Computed values

Crystal  Space group  Theory  Remark  Result
NaAuCo2O4  C2/m  DFT (PBEsol)  -  volume per atom 10.8 A^3/atom
RbK2SnSb3  Cm  DFT (PBEsol)  -  bulk modulus 19 GPa
monoclinic Ti₃Zr₂Ge₄  No. 14  r2SCAN+D3(BJ)-ATM  doubtful: it includes the strain energy of another functional's geometry  E_f -0.93 eV/atom
cubic ZnRhSc₂  No. 225  rMS-RPBEl  -  calculated electronic band gap 0.00 eV